monoclinic CaSc2HfO6 (space group No. 4)
functional: DFT-r2SCAN
total magnetic moment per atom: 0.0 μB/atom

LiMgRu4Si2 (space group P4/mmm)
functional: DFT-r2SCAN
total magnetic moment per atom: 0.0 μB/atom

orthorhombic Y13Ni2Al3 (space group No. 71)
functional: DFT-r2SCAN
total magnetic moment per atom: 0.0 μB/atom

orthorhombic Cd(NH2)I (space group No. 25)
functional: optB86b-vdW
mass per unit volume: 4.60 g/cm^3
E_compound − E_competing phases: 24 meV atom⁻¹